Formula  Symmetry  System  Functional  Remark  Result
β-Si₃N₄  P6₃/m  Al incorporated on the Si sublattice, neutral spin-1/2 defects at 1×10²⁰ cm⁻³, direction-averaged  r²SCAN + T-matrix and Boltzmann transport  this method missed its lab check; leaves out scattering by the defect's spin or reorientation; this method makes the pure crystal's conductivity far too high; sensitive to a small gap between the defect's levels  LTC at 300 K with the defect modelled solely by its mass difference ΔM 205 W/mK; κ_L (300 K, defect IFC perturbation only) 123 W/mK
beta-Ga₂O₃  C2/m  Mo incorporated on the Ga sublattice, tetrahedral Ga site, charge +1, 2 unpaired electrons, no free-carrier scattering, averaged over directions  HSE06 (partly with r²SCAN force constants) + T-matrix and Boltzmann transport  the same calculation in r2SCAN missed its lab check on dopants that give free carriers; the defect's scattering is probably a little low; leaves out scattering by the defect's spin or reorientation  κ_ph (T = 300 K, n_def = 1 × 10¹⁷ cm⁻³) 16.2 W/mK; κ_lat(300 K) at a defect concentration of 1×10¹⁸ cm⁻³ 16.1 W/mK; phonon thermal conductivity at 300 K and a defect density of 1 × 10¹⁹ cm⁻³ 15.1 W/mK; κ_L at 300 K with 1 × 10²⁰ defects/cm³ 11.8 W/mK; phonon heat conductivity for 1 × 10²¹ defects per cubic centimeter at 300 K 6.15 W/mK
monoclinic ZrO2  P21/c  vacancy on O's site, fourfold O site, neutral, averaged over directions  HSE06 (partly with r²SCAN force constants) + T-matrix and Boltzmann transport  the same calculation in r2SCAN missed its lab check; the host's anharmonic force constants fit less well than usual; a lower structure may have been missed; this charge state may not be the stable one  κ_ph (T = 300 K, n_def = 1 × 10¹⁷ cm⁻³) 10.6 W/mK; κ_lat(300 K) at a defect concentration of 1×10¹⁸ cm⁻³ 10.6 W/mK; phonon thermal conductivity at 300 K and a defect density of 1 × 10¹⁹ cm⁻³ 10.6 W/mK; κ_L at 300 K with 1 × 10²⁰ defects/cm³ 10.2 W/mK; phonon heat conductivity for 1 × 10²¹ defects per cubic centimeter at 300 K 7.89 W/mK
GaN  -  interstitial Fe atom, charge state +3, 5 unpaired electrons, free-carrier scattering neglected, defect concentration 1 × 10²⁰ cm⁻³, directionally averaged  r²SCAN + T-matrix and Boltzmann transport  this method missed its lab check on dopants that give free carriers; the defect's scattering is probably a little low; leaves out scattering by the defect's spin or reorientation  lattice thermal conductivity κ_L at 300 K with the defect modeled as a massless force-constant perturbation 103 W/mK
α-Al₂O₃  R3̄c  Zr incorporated on the Al sublattice, neutral spin-1/2 defects at 1×10²⁰ cm⁻³, direction-averaged  r²SCAN + T-matrix and Boltzmann transport  this method missed its lab check; leaves out scattering by the defect's spin or reorientation  LTC at 300 K with the defect modelled solely by its mass difference ΔM 32.1 W/mK; κ_L (300 K, defect IFC perturbation only) 30.3 W/mK
ZnSe  -  Sb incorporated on the Zn sublattice, N_defect = 1e20 cm^-3, charge state +1, free-carrier scattering omitted  PBEsol (partly with r²SCAN force constants) + T-matrix and Boltzmann transport  the same calculation in r2SCAN missed its lab check on dopants that give free carriers; the defect's scattering is probably a little low; from a small supercell, whose images affect the defect strongly  phonon thermal conductivity at 300 K with mean free paths limited to 20 nm by boundary scattering 3.01 W/mK; phonon thermal conductivity at 300 K with mean free paths limited to 100 nm by boundary scattering 5.02 W/mK; phonon thermal conductivity at 300 K with mean free paths limited to 1000 nm by boundary scattering 7.22 W/mK
GaAs  -  Ta incorporated on the Ga sublattice, N_defect = 1e20 cm^-3, charge state +2, free-carrier scattering omitted  r²SCAN + T-matrix and Boltzmann transport  this method missed its lab check on dopants that give free carriers; the defect's scattering is probably a little low  phonon thermal conductivity at 300 K with mean free paths limited to 20 nm by boundary scattering 4.96 W/mK; phonon thermal conductivity at 300 K with mean free paths limited to 100 nm by boundary scattering 8.92 W/mK; phonon thermal conductivity at 300 K with mean free paths limited to 1000 nm by boundary scattering 14.3 W/mK
4H-SiC  P63mc  Gd on C's site, 4H polytype, quasi-cubic (k) C site, charge +2, 1 unpaired electron, Gd relaxed off the site, no free-carrier scattering, 1e20 defects/cm³  PBEsol (partly with r²SCAN force constants) + T-matrix and Boltzmann transport  the same calculation in r2SCAN missed its lab check on dopants that give free carriers; the defect's scattering is probably a little low; leaves out scattering by the defect's spin or reorientation; may not be converged in the phonon mesh; from a small supercell, whose images affect the defect strongly; rough, as its distortion may be an artifact of one k-point  κ_lat perpendicular to c at 300 K 78.0 W/mK; κ_L ∥ c at 300 K 74.8 W/mK
wurtzite ZnO  P63mc  Pd on Zn's site, charge +1, 3 unpaired electrons, no free-carrier scattering, 1e20 defects/cm³, averaged over directions  HSE06 (partly with r²SCAN force constants) + T-matrix and Boltzmann transport  the same calculation in r2SCAN missed its lab check on dopants that give free carriers; leaves out scattering by the defect's spin or reorientation  LTC at 300 K with the defect modelled solely by its mass difference ΔM 48.1 W/mK
rutile GeO₂  -  oxygen vacancies, uncharged defects at 1E20/cm3, mean over crystal directions  r²SCAN + T-matrix and Boltzmann transport  this method missed its lab check; a lower structure may have been missed; this charge state may not be the stable one  phonon thermal conductivity at 300 K with mean free paths limited to 20 nm by boundary scattering 13.0 W/mK; phonon thermal conductivity at 300 K with mean free paths limited to 100 nm by boundary scattering 20.8 W/mK; phonon thermal conductivity at 300 K with mean free paths limited to 1000 nm by boundary scattering 29.5 W/mK
InN  -  vanadium incorporated on the In sublattice, charge state +2, free-carrier scattering neglected, defect concentration 1 × 10²⁰ cm⁻³, directionally averaged  PBEsol (partly with r²SCAN force constants) + T-matrix and Boltzmann transport  the same calculation in r2SCAN missed its lab check on dopants that give free carriers; the change in the bonds probably reaches beyond the atoms calculated; from a small supercell, whose images affect the defect strongly; the host's gap nearly or wholly closes in this functional  LTC at 300 K with the defect modelled solely by its mass difference ΔM 75.7 W/mK
AlN  -  Ce incorporated on the Al sublattice, neutral spin-1/2 defects at 1×10²⁰ cm⁻³, direction-averaged  PBEsol (partly with r²SCAN force constants) + T-matrix and Boltzmann transport  the same calculation in r2SCAN missed its lab check; leaves out scattering by the defect's spin or reorientation; sensitive to a small gap between the defect's levels  LTC at 300 K with the defect modelled solely by its mass difference ΔM 122 W/mK; κ_L (300 K, defect IFC perturbation only) 149 W/mK
cubic BP  -  H incorporated on the P sublattice, q = -1, S = 1/2, H relaxed off-site, no electron-phonon scattering, defect density 1e20 cm⁻³  r²SCAN + T-matrix and Boltzmann transport  this method missed its lab check on dopants that give free carriers; leaves out scattering by the defect's spin or reorientation  phonon thermal conductivity at 300 K with mean free paths limited to 20 nm by boundary scattering 24.7 W/mK; phonon thermal conductivity at 300 K with mean free paths limited to 100 nm by boundary scattering 51.3 W/mK; phonon thermal conductivity at 300 K with mean free paths limited to 1000 nm by boundary scattering 90.3 W/mK
ZnInGaO₄  R3m  Pb incorporated on the In sublattice, ordered host, defect charge +1, defect density 1E20/cm³, carrier scattering of phonons omitted, direction-averaged  HSE06 (partly with r²SCAN force constants) + T-matrix and Boltzmann transport  the same calculation in r2SCAN missed its lab check on dopants that give free carriers; the defect's scattering is probably a little low; the real, disordered material conducts heat much less well  κ_L (300 K, defect IFC perturbation only) 24.0 W/mK
ZnTe  -  P incorporated on the Zn sublattice, N_defect = 1e20 cm^-3, charge state +1, free-carrier scattering omitted  r²SCAN + T-matrix and Boltzmann transport  this method missed its lab check on dopants that give free carriers; the defect's scattering is probably a little low  phonon thermal conductivity at 300 K with mean free paths limited to 20 nm by boundary scattering 2.26 W/mK; phonon thermal conductivity at 300 K with mean free paths limited to 100 nm by boundary scattering 3.91 W/mK; phonon thermal conductivity at 300 K with mean free paths limited to 1000 nm by boundary scattering 5.84 W/mK
AlSb  F-43m  Mo on Al's site, charge +1, 2 unpaired electrons, no free-carrier scattering  r²SCAN + T-matrix and Boltzmann transport  this method missed its lab check on dopants that give free carriers; the defect's scattering is probably a little low; leaves out scattering by the defect's spin or reorientation  κ_ph (T = 300 K, n_def = 1 × 10¹⁷ cm⁻³) 62.7 W/mK; κ_lat(300 K) at a defect concentration of 1×10¹⁸ cm⁻³ 61.5 W/mK; phonon thermal conductivity at 300 K and a defect density of 1 × 10¹⁹ cm⁻³ 52.7 W/mK; κ_L at 300 K with 1 × 10²⁰ defects/cm³ 28.5 W/mK; phonon heat conductivity for 1 × 10²¹ defects per cubic centimeter at 300 K 10.2 W/mK
InP  -  interstitial As atom, 1 × 10²⁰ cm⁻³ neutral defects, each with 1 unpaired spin  r²SCAN + T-matrix and Boltzmann transport  this method missed its lab check; leaves out scattering by the defect's spin or reorientation; its structure depends on the supercell's size  phonon thermal conductivity at 300 K with mean free paths limited to 20 nm by boundary scattering 3.26 W/mK; phonon thermal conductivity at 300 K with mean free paths limited to 100 nm by boundary scattering 6.11 W/mK; phonon thermal conductivity at 300 K with mean free paths limited to 1000 nm by boundary scattering 9.74 W/mK
zinc blende Ge₀.₅Si₀.₅  -  Mg incorporated on the Si sublattice, 1×10²⁰ neutral defects per cm³, each with 2 unpaired electrons, host modeled as ordered  r²SCAN + T-matrix and Boltzmann transport  this method missed its lab check; leaves out scattering by the defect's spin or reorientation; the change in the bonds probably reaches beyond the atoms calculated; rough, as its electronic state depends on the k-points; the real, disordered material conducts heat much less well; sensitive to a small gap between the defect's levels  phonon thermal conductivity at 300 K with mean free paths limited to 20 nm by boundary scattering 7.16 W/mK; phonon thermal conductivity at 300 K with mean free paths limited to 100 nm by boundary scattering 13.5 W/mK; phonon thermal conductivity at 300 K with mean free paths limited to 1000 nm by boundary scattering 23.4 W/mK
bixbyite In2O3  Ia-3  Si on O's site, charge +4, Si relaxed off the site, like an interstitial beside a vacancy, no free-carrier scattering, 1e20 defects/cm³  HSE06 (partly with r²SCAN force constants) + T-matrix and Boltzmann transport  the same calculation in r2SCAN missed its lab check on dopants that give free carriers; the defect's scattering is probably a little low  phonon thermal conductivity at 300 K with mean free paths limited to 20 nm by boundary scattering 2.62 W/mK; phonon thermal conductivity at 300 K with mean free paths limited to 100 nm by boundary scattering 3.40 W/mK; phonon thermal conductivity at 300 K with mean free paths limited to 1000 nm by boundary scattering 4.81 W/mK
BN  F-43m  Zr on B's site, neutral, 1 unpaired electron, 1e20 defects/cm³  HSE06 (partly with r²SCAN force constants) + T-matrix and Boltzmann transport  the same calculation in r2SCAN missed its lab check; leaves out scattering by the defect's spin or reorientation; from a small supercell, whose images affect the defect strongly; the force constants are rough  LTC at 300 K with the defect modelled solely by its mass difference ΔM 362 W/mK; κ_L (300 K, defect IFC perturbation only) 301 W/mK
wurtzite BeO  P63mc  P on Be's site, charge +1, no free-carrier scattering, 1e20 defects/cm³, averaged over directions  HSE06 (partly with r²SCAN force constants) + T-matrix and Boltzmann transport  the same calculation in r2SCAN missed its lab check on dopants that give free carriers; the defect's scattering is probably a little low; from a small supercell, whose images affect the defect strongly  phonon thermal conductivity at 300 K with mean free paths limited to 20 nm by boundary scattering 39.8 W/mK; phonon thermal conductivity at 300 K with mean free paths limited to 100 nm by boundary scattering 74.8 W/mK; phonon thermal conductivity at 300 K with mean free paths limited to 1000 nm by boundary scattering 102 W/mK
m-HfO₂  -  P incorporated on the O sublattice, O site with CN = 3, charge q = +1, P off-site after optimization, akin to a close interstitial–vacancy pair, carrier scattering excluded, defect conc. 1E20/cm³, directional avg.  r²SCAN + T-matrix and Boltzmann transport  this method missed its lab check on dopants that give free carriers; the defect's scattering is probably a little low; the host's anharmonic force constants fit less well than usual  phonon thermal conductivity at 300 K with mean free paths limited to 20 nm by boundary scattering 4.48 W/mK; phonon thermal conductivity at 300 K with mean free paths limited to 100 nm by boundary scattering 6.54 W/mK; phonon thermal conductivity at 300 K with mean free paths limited to 1000 nm by boundary scattering 8.93 W/mK
Si  -  interstitial B atom, charge state -1, free-carrier scattering neglected  r²SCAN + T-matrix and Boltzmann transport  this method missed its lab check on dopants that give free carriers; rough, as its electronic state depends on the k-points  κ_ph (T = 300 K, n_def = 1 × 10¹⁷ cm⁻³) 164 W/mK; κ_lat(300 K) at a defect concentration of 1×10¹⁸ cm⁻³ 161 W/mK; phonon thermal conductivity at 300 K and a defect density of 1 × 10¹⁹ cm⁻³ 136 W/mK; κ_L at 300 K with 1 × 10²⁰ defects/cm³ 73.8 W/mK
GaSb  -  O incorporated on the Sb sublattice, q = -1, O relaxed off-site, no electron–phonon scattering  PBEsol (partly with r²SCAN force constants) + T-matrix and Boltzmann transport  the same calculation in r2SCAN missed its lab check on dopants that give free carriers; the defect's scattering is probably a little low; from a small supercell, whose images affect the defect strongly; the host's gap nearly or wholly closes in this functional; sensitive to a small gap between the defect's levels  κ_ph (T = 300 K, n_def = 1 × 10¹⁷ cm⁻³) 29.7 W/mK; κ_lat(300 K) at a defect concentration of 1×10¹⁸ cm⁻³ 28.1 W/mK; phonon thermal conductivity at 300 K and a defect density of 1 × 10¹⁹ cm⁻³ 20.8 W/mK; κ_L at 300 K with 1 × 10²⁰ defects/cm³ 9.65 W/mK; phonon heat conductivity for 1 × 10²¹ defects per cubic centimeter at 300 K 3.20 W/mK